DFT results

crystal	case	theory	remark	E_vac − E_CBM [eV]
BiSbSe3	nanosheet, bilayer, 180° twist, Se on top of Se	PBE+D3(BJ)	doubtful	4.90
platinum disulphide (PtS2)	nanosheet, bilayer, parallel stacking, S above subsurface S	r2SCAN+D3(BJ)+SOC	-	4.73
gallium monoselenide (GaSe)	nanosheet, bilayer, 180° twist, Se on top of Se	r2SCAN+D3(BJ)	-	3.75
Bi2Te2Se	nanosheet, bilayer, 180° twist, Te on top of Te	rSCAN	-	4.47
InGaS2	sheet	LDA	doubtful	4.51
tungsten(IV) sulfide (WS2)	nanosheet, bilayer, 180° twist, S on top of S	LDA	-	4.08
moly disulfide (MoS2)	nanosheet, two monolayers stacked with a 180° twist, sulfur above molybdenum	LDA	-	4.33
stannic sulfide (SnS2)	nanosheet	optB88-vdW	-	5.47
dibismuth triselenide (Bi2Se3)	nanosheet	PBE+D3(BJ)	-	4.98
boron antimonide (BSb)	nanosheet, two monolayers in the same orientation, antimony above boron	SCAN	doubtful	4.42
InGaSSe	nanosheet	RPBE+D3	doubtful	4.46
GeSc2Se2Te2	nanosheet, two monolayers in the same orientation, selenium above tellurium	rev-vdW-DF2	doubtful	5.36
indium(II) selenide (InSe)	nanosheet, untwisted bilayer, Se facing a hollow of the other layer	r2SCAN	-	4.48
indium(II) sulfide (InS)	nanosheet, bilayer, 180° twist, S above a hollow site	PBE0@PBE	-	4.16
MoTe2	sheet, two layers, turned 180°, Te over a hollow	rev-vdW-DF2	-	4.02
WTe2	sheet, two layers, parallel, Te over Te	HSE06	doubtful: the step to a band edge, which was taken from another method's bands, may not hold here	3.41
Sb2Se2Te	nanosheet, two monolayers stacked with a 180° twist, selenium above tellurium	LDA	doubtful	4.50
BiSbTe3	nanosheet	LDA	-	4.60
copper monoiodide (CuI)	nanosheet, bilayer, 180° twist, I above a hollow site	r2SCAN+D3(BJ)	-	2.59
WSeTe	nanosheet, two monolayers stacked with a 180° twist, tellurium above selenium	PBE+D3(BJ)	doubtful	4.42
MoSe2	sheet, two layers, parallel, Se over Se	PBE	-	3.88
gallium monotelluride (GaTe)	nanosheet	LDA	-	4.11
HfSe2	sheet, two layers, turned 180°, Se over a hollow	LDA	-	5.93
PbSe	sheet	LDA	doubtful	4.43
SnSb2Te4	sheet, two layers, parallel, Te over Sb	rev-vdW-DF2	-	4.47
gallium monosulfide (GaS)	nanosheet, bilayer, 180° twist, S on top of S	revPBE+D3(BJ)	-	3.55
Cd2AsI	sheet, two layers, turned 180°, I over As	PBE+D3(BJ)	doubtful	4.00
BiSbSeTe2	nanosheet, two monolayers in the same orientation, tellurium above antimony	HSE06	doubtful	4.23
SbGaSe2S	sheet, two layers, turned 180°, Se over S	r2SCAN+rVV10	doubtful	4.83
WSTe	nanosheet, two monolayers stacked with a 180° twist, sulfur above tungsten	PBE+D3(BJ)	doubtful	3.01
SnSSe	nanosheet, two monolayers stacked with a 180° twist, selenium above sulfur	PBEsol+D3(BJ)+SOC	doubtful	5.76
Sc2SeTe2	nanosheet, two monolayers in the same orientation, tellurium above selenium	HSE03	doubtful	4.65